| Formula | Symmetry | Case | Functional | Remark | Result |
|---|---|---|---|---|---|
| hydroxylated β-Ga2O3(010), with 5.8 terminal OH and 5.8 bridging OH per nm² | - | S atom (in SH; bonded to H, and to Ga of the surface; accepting an H bond from O) of the adsorbed product of the step OH* + H2S → SH* + H2O, coverage 0.73 per nm² | PBEsol ΔSCF on r2SCAN+rVV10 geometries | its lab check passed, but had no case like this; the product may have lower forms | core-level S 2p3/2 binding energy (from the vacuum level of the adsorbate-free surface, calibrated to one measured line) 167.25 eV |
| the reaction Nb(CH3)3Cl2* → Nb(CH3)3Cl* + Cl* on Si-terminated NbSi2(10-12) precovered with 5.2 I per nm² | - | 1.53 nm² cell | RPBE//rev-vdW-DF2 | the surface itself rearranges; the layer rearranges into a higher form than its reference, and a lower one may exist | energy of the transition state relative to the gas-phase reactant 3.95 eV |
| Sn_5 on Mo(110)-(2×1)-O (0.5 ML, threefold hollow sites) | - | lowest-energy 3D or upright configuration | r2SCAN+rVV10 | - | shortest Sn-Sn distance within the cluster 2.93 Å; shortest distance to a surface O atom 2.24 Å; net Bader charge on the cluster 1.03 e; net Hirshfeld spin moment on the cluster 0.0 μB; adhesion energy against the free cluster frozen in this shape (positive if bound) 8.21 eV |
| tetragonal germanium dioxide | - | substitutional cobalt impurity at the germanium site, charge 0, spin 1/2, about D2h symmetry, nucleus: O with 3 Ge at 1.86 to 1.91 Å, 3.46 Å from the atom with the most spin, mean of 4 alike | DD-PBE0 on HSE06 geometries | - | isotropic ¹⁷O hyperfine coupling a 0.35 MHz; axial ¹⁷O hyperfine coupling b (A∥ = a + 2b) 0.27 MHz; quadrupole coupling eQVzz/h of ¹⁷O 7.91 MHz; net spin on the atom (in its Voronoi cell) 0.000 electrons |
| Si(110)/SiO2/HfO2 system | - | Si dangling bond (backed by three Si, a centre of the Pb family) near the interface, 0.6 Å inside the Si from interface 4, where its bottom (110) surface meets SiO2 | DFT-r2SCAN | one site in one model; shallow levels aren't counted | stable charge with the Fermi level at the VBM of Si 0.00 e; stable charge with the Fermi level at the CBM of Si -1 e |
| polar orthorhombic (Pca21) HfO2 with Y on 6.25% of the cation sites and Nb on 6.25% of the cation sites | - | biaxially strained (0%) (001) film, single Hf28Y2Nb2O64 SQS, coherent polarization reversal by exchange of the polar and nonpolar spacer layers | DFT-r2SCAN | not checked against measurements | energy of the reversed state relative to the start, with the dopants left in place -1.5 meV per formula unit; spontaneous polarization (half the charge switched along c) 51.5 μC/cm² |
| amorphous In-Ga-Zn oxide (In:Ga:Zn = 1:1:2) | - | O atom (bonded to 1 In, 1 Ga and 1 Zn; 2.93 Å from the defect) at interstitial H (charge -1; as H on metal; nearest metals Ga at 1.7 Å, Zn at 2.2 Å, In at 2.2 Å, Zn at 2.8 Å and In at 3.1 Å) | LAK on r2SCAN geometries | such values missed their lab check; a learned potential made the glass; usually not the lowest form at this charge | quadrupole coupling C_Q of ¹⁷O 4.76 MHz |
| indium gallium zinc oxide | R3m | substitutional calcium impurity at the zinc site, ordered structure, neutral charge state, defect concentration 1×10²⁰ cm⁻³ | HSE06 (partly with r2SCAN force constants) + T-matrix and Boltzmann transport | the same calculation in r2SCAN missed its lab check; the real, disordered material conducts heat much less well | mean phonon-defect scattering rate from the force-constant change alone (0.5 THz) 0.028 ns⁻¹; mean phonon-defect scattering rate from the force-constant change alone (1 THz) 0.45 ns⁻¹; mean phonon-defect scattering rate from the force-constant change alone (1.5 THz) 4.0 ns⁻¹ |
| single Ta atom inserted into an amorphous SiN:H network with 20 at.% H | - | charge state +3, EF at midgap, averaged over the lowest-energy site of each cell | HSE06 on r2SCAN geometries | not checked against measurements; the glass is a bond-switching model; the glass settled further in some cells | solution energy (against a free Ta atom) -3.15 eV |
| tetragonal perovskite barium titanate | - | substitutional platinum impurity at the titanium site | r2SCAN with HSE06 band edges | the perfect host is probably unstable at 0 K; a charge may not be stable; such peaks were too low in GaN | emission peak if radiative (electron capture at charge +1) 1.77 eV |
| nitrogen vacancy (V_N) in the vicinity of the Si3N4/GaN(1-100) interface | - | 1.6 Å into the GaN from interface 2, at a site bonded to 4 Ga, Fermi level at the VBM of GaN, against N2 molecules | HISS | one site in one model; not converged with the cell's size; not checked against measurements | formation energy (charge +3) -1.61 eV |
| clean GaP(110) surface | - | recoil ejection of Ga from the surface, Ga bonded to 3 P atoms of the slab and 0.60 Å lower than the highest atom, initial velocity along the outward normal, 1.25 nm² supercell, T = 0 K | DFT-r2SCAN | not checked against measurements | frozen-atom removal energy (to take neutral Ga far away with every atom frozen) 6.34 eV |
| gaseous Zr(OMe)4 | - | name: tetramethoxozirconium | CCSD(T)//ωB97X-D3(BJ) | not checked against measurements; the ion is at best metastable | adiabatic electron affinity -0.55 eV; anion vertical detachment energy 1.01 eV |
| amorphous phase of GeS2 | - | reaction S-S + HBr → S-Br + H-S of one molecule with one S-S bond, at one 2.06 Å bond picked for a low transition state, with the attacked S bonded to 1 S and 1 Ge, and the leaving S to 2 S at an angle of 107° to the bond | transition-state theory on r2SCAN+rVV10 | not checked against measurements; a learned potential made the glass; the highest of 3 saddles; a higher saddle may lie on the way; no tunnelling or back reaction | log10 of the prefactor in s⁻¹ (including the zero-point term, 900 °C) 12.4 |
| monoclinic ZrO2 | P21/c | Y on Zr's site next to interstitial F, charge -2, atom: Y with 7 O at 2.21 to 2.43 Å and 1 F at 2.43 Å, part of the defect | r2SCAN ΔSCF | such values missed their lab check, which had only other elements | core-level Y 3d binding-energy shift (relative to Y on Zr's site at charge -1) 0.17 eV; initial-state part of the Y 3d shift (relative to Y on Zr's site at charge -1) 0.20 eV; final-state (screening) part of the Y 3d shift (relative to Y on Zr's site at charge -1) -0.03 eV |
| encounter complex of RhH(PF3)3 and NH3 en route to the oxidative-addition product RhH2(NH2)(PF3)3 in the gas phase | - | S = 0 | PBE0-D3(BJ)//ωB97X-D3(BJ) | not checked against measurements | enthalpy at 298 K relative to the separated reactants -87.8 kJ/mol |
| bare (110)-oriented rutile SnO2 surface | - | etch step Br2(g) → Br (on 1 O) + Br (on 1 Sn) (Br2 breaking its Br-Br bond), 1.29 nm² surface cell | r2SCAN+rVV10 | may be too low, as electrons may enter the slab's coarsely sampled conduction band; sensitive to the slab's thickness; charges from the smooth valence density | total Bader charge of the atoms that came from the gas (at the transition state) -0.14 e |
| HZO | Pc | substitutional yttrium impurity at the zirconium site adjacent to a substitutional carbon impurity at the oxygen site, polar orthorhombic phase, Hf and Zr in alternate (001) planes, charge 0, spin 1/2, on the O site with 2 Hf and 1 Zr at a mean 2.11 Å, about C1 symmetry, nucleus: O with 1 C at 1.42 Å, 2 Hf at 2.10 to 2.88 Å and 1 Zr at 2.19 Å, 1.42 Å from the atom with the most spin | DFT-HSE06 | this charge is never the stable one | principal ¹⁷O hyperfine value (smallest in size) 7.11 MHz; principal ¹⁷O hyperfine value (middle in size) 8.53 MHz; principal ¹⁷O hyperfine value (largest in size) -61.0 MHz; core-polarization part of the isotropic ¹⁷O hyperfine coupling 18.6 MHz |
| tetragonal (P42/nmc) ZrO2 with Sr on 6.25% of the cation sites and compensating vacancies on 3.12% of the O sites | - | clamped to the polar phase's (111) plane at 0% biaxial strain, in its own lowest orientation, one quasi-random Zr30Sr2O62 cell | r2SCAN+rVV10 | this method missed its lab check | energy relative to the polar Pca21 film -9.3 meV per formula unit |
| gas-phase dissociation triaz → (CH3)2CHNNNC(CH3)2 + H | - | parent molecule: the neutral radical of the 1,3-diisopropyltriazenido ligand | CCSD(T)//ωB97X-D3(BJ) | not checked against measurements | bond dissociation energy at 0 K 1.45 eV |
| cubic diamond (carbon) | - | interstitial carbon adjacent to boron on a lattice site, charge-state-specific ground-state geometry | DFT-r2SCAN | the spin is unsure | lowest principal value of the elastic dipole (positive if it expands the crystal) (charge -1, Fermi level at the valence band top) 20.4 eV; middle principal value of the elastic dipole (positive if it expands the crystal) (charge -1, Fermi level at the valence band top) 21.1 eV; highest principal value of the elastic dipole (positive if it expands the crystal) (charge -1, Fermi level at the valence band top) 65.6 eV |
| wurtzite aluminum nitride | P63mc | substitutional iron impurity at the aluminum site, charge -1, spin 2, about Cs symmetry, nucleus: Al with 4 N at 1.84 to 1.91 Å, 3.13 Å from the atom with the most spin, mean of 2 alike | PBEsol on HSE06 geometries | not a gapped ground state in this method; the isotropic part lacks core polarization | isotropic ²⁷Al hyperfine coupling a 2.56 MHz; axial ²⁷Al hyperfine coupling b (A∥ = a + 2b) 0.57 MHz |
| InAlP2:Zn (P-4m2, [Zn] = 3.4×10²⁰ cm⁻³, 3.12% of In sites) | - | periodically doped ordered alloy, neutral impurities, r2SCAN cell parameters from before doping, excluding SOC | DFT-r2SCAN | not checked against measurements | shift of the valence band edge on doping (aligned at the host's cores) 0.046 eV; spectral weight kept by the valence band edge 96 %; share of the valence band edge on Zn 1.8 %; shift of the conduction band edge on doping (aligned at the host's cores) 0.033 eV; spectral weight kept by the conduction band edge 100 %; share of the conduction band edge on Zn 0.5 % |
| NH2/NH-terminated β-Si3N4(10-10) with 4.5 NH2 nm⁻² and 4.5 NH nm⁻² | - | Zn atom (bonded to 2 C, and to N of the surface) of intact adsorbed ZnEt2, coverage = 0.76/nm2 | PBEsol ΔSCF on r2SCAN+rVV10 geometries | its lab check passed, but had no case like this; its calibration, in a metal, may not carry over | core-level Zn 2p3/2 binding energy (from the vacuum level of the adsorbate-free surface, calibrated to one measured line) 1025.59 eV |
| HF together with H3O⁺ cleaving the Si–H bond of Si(SiH3)(OH)2–H in water, a silicon cluster model | - | 3 additional explicit water molecules, 1 M preassociated etchant, associative pathway | r2SCAN-D4/SMD//B3LYP-D4 | this method missed its lab check | Gibbs energy barrier at 25 °C (largest rise from the reactants or any minimum reached first) 49.5 kJ/mol; log10 of the Eyring rate per bond in s⁻¹ (25 °C, 1 mol/L of preassociated etchant) 4.1 |
| a-Al2O3 (7.2 F/nm²) | - | I atom (bonded to Si) of intact adsorbed SiH2I2, coverage = 0.90/nm2 | r2SCAN on r2SCAN+rVV10 geometries | one small patch, and a learned potential made the glass; the surface is metastable, as it has a lower form | Bader charge of I (ground state) -0.51 e; Bader charge of I (with the core hole, counting its charge) 0.15 e; adsorbate's gain of Bader electrons with the core hole (which overstates the charge transfer) 0.08 |
| TS of the ligand exchange Co(CH2CHCH2)(CO)3(g) + SiH2I2(g) → CoI(CO)3(g) + SiH2ICH2CHCH2(g) | - | along the triplet reaction path | ωB97X-D3(BJ) | - | Co-C distance (breaking bond) 2.15 Å; Co-C Mayer bond order (breaking bond) 0.73; Si-I distance (breaking bond) 2.45 Å; Si-I Mayer bond order (breaking bond) 1.03; Co-I distance (forming bond) 3.01 Å; Co-I Mayer bond order (forming bond) 0.26 |
| entrance-channel complex of the gas-phase InF3 + BBr3 → InBrF2 + BBr2F exchange reaction | - | S = 0 | PW6B95-D3(BJ)//ωB97X-D3(BJ) | not checked against measurements | enthalpy at 298 K relative to the separated reactants -45.7 kJ/mol |
| NH/TiN(111) (1 ML, bulk-continuation N sites) | - | Ti atom (in F3Ti; bonded to 3 F, and to N of the surface) of the adsorbed product of the step N-H* + TiF4 → N-TiF3* + HF, coverage = 1.08/nm2 | RPBE ΔSCF on r2SCAN+rVV10 geometries | not checked against measurements; an idealized termination; the product may have lower forms; less sure for a transition metal in a compound | core-level Ti 2p3/2 binding-energy shift (relative to Ti bonded to 4 F in gaseous TiF4, after adding the adsorbate-free surface's work function) -8.28 eV |
| hafnium oxide | Pca21 | substitutional scandium impurity at the hafnium site adjacent to a substitutional fluorine impurity at the oxygen site, charge -1, spin 1/2, on the O site with 3 Hf at a mean 2.10 Å, about C1 symmetry, nucleus: Hf with 6 O at 2.06 to 2.34 Å and 1 F at 2.32 Å, with the most spin | r2SCAN on HSE06 geometries | this charge is never the stable one; the electron may be partly the host's own | net spin on the atom (in its Voronoi cell) 0.229 electrons |
| Ti(N(CH3)2)2Cl2 adsorbed on Si-terminated C54-TiSi2(111) precovered with 8.8 Si per nm² | - | surface cell area 1.82 nm² | r2SCAN+rVV10//rev-vdW-DF2 | the same calculation in rev-vdW-DF2 missed its lab check on clean surfaces; the search may have missed a lower arrangement of the layer; the clean surface's cell may differ in width; it binds differently on the clean surface | change in adsorption energy from the clean surface (positive if weaker) 0.98 eV |
| amorphous indium gallium zinc oxide with an atomic ratio of In:Ga:Zn = 1:4:1 | - | Ga atom (bonded to 4 O; 2.75 Å from the defect) at an O vacancy holding one H (charge +1; as H on metal; the missing O was bonded to 1 In, 1 Ga and 1 Zn; nearest metals Ga at 2.1 Å, Zn at 2.1 Å, In at 2.7 Å, Ga at 2.7 Å and Zn at 3.1 Å) | DFT-r2SCAN | such values missed their lab check; a learned potential made the glass; the sign means little, as η is near 1 | quadrupole coupling C_Q of ⁷¹Ga -10.2 MHz; field-gradient asymmetry η 0.99 |